Formula	System	Method	Remark	Quadrupole interaction constant eQV_zz/h for zirconium-91 [MHz]	Nuclear quadrupole coupling asymmetry η	Spin density integrated over the atom's Voronoi cell [electrons]	s-orbital spin population in the atom's PAW sphere [electrons]	N_d↑ − N_d↓ in the atom's PAW sphere [electrons]
baddeleyite (ZrO2)	Si_Zr-Mg_Zr complex, charge -1, spin 1/2, about C1 symmetry, nucleus: Zr with 7 O at 2.04 to 2.30 Å, 2.15 Å from the atom with the most spin	HSE06	this charge is never the stable one	-16.1	0.55	-0.010	-0.002	-0.009